{"formula": "InGaZnO4 in the amorphous phase", "case": "O atom (bonded to 3 In and 1 Ga; 3.79 Å from the defect) at interstitial H (charge -1; as a hydroxyl; nearest metals Ga at 2.3 Å, In at 2.8 Å, In at 2.9 Å, In at 3.2 Å and In at 3.3 Å)", "xc": "LAK on r2SCAN geometries", "remark": "such values missed their lab check; a learned potential made the glass; it may ionize in a larger cell; metals trap two of the electrons, and in HSE06 such forms are almost never as stable as charge +1", "¹⁷O NMR quadrupolar coupling parameter C_Q [MHz]": 1.73}